Computed values

At the r²SCAN level, TcWNa2O6 [R3] shows a calculated smallest direct gap of 1.91 eV.
According to r2SCAN+rVV10, chlorogermane [Cmc21] has a calculated smallest direct gap of 5.21 eV.
At the HSE06 level, BaHgTe2 [Pnma] shows a calculated smallest direct gap of 1.50 eV.
At the HSEsol level, BaLiSb [Amm2] shows a calculated smallest direct gap of 0.54 eV and a ρ_calc of 4.83 g/cm3.
According to HSE06, Ca2SiSe4 [Fd-3m] has a calculated smallest direct gap of 0.91 eV.
At the HSE06 level, barium hydride [P63/mmc] shows a calculated smallest direct gap of 3.73 eV.
According to r²SCAN, PtBS3 [P-31m] has a calculated smallest direct gap of 1.03 eV.
At the HSE06 level, BeLiN [F-43m] shows a calculated smallest direct gap of 6.62 eV.
According to HSE06, InLaCs2Cl6 [Fm-3m] has a calculated smallest direct gap of 4.02 eV.
According to HSE06, KNaPtTe2 [Pmmn] has a calculated smallest direct gap of 1.89 eV.
According to HSE06, radium azide [C2/m] has a calculated smallest direct gap of 4.64 eV.
According to r2SCAN+rVV10, MgSO3·5H2O [Cm] has a calculated smallest direct gap of 5.22 eV.
According to HSE06, Cu2CaTe2 [P-3m1] has a calculated smallest direct gap of 2.21 eV.
At the HSE06 level, NaAl(CO3)2 [C2/c] shows a calculated smallest direct gap of 7.07 eV.
According to HSE06, Sr2Ga2B4O11 [P-1] has a calculated smallest direct gap of 6.28 eV.
At the HSE06 level, ZrAuRbTe3 [P21/m] shows a calculated smallest direct gap of 0.60 eV.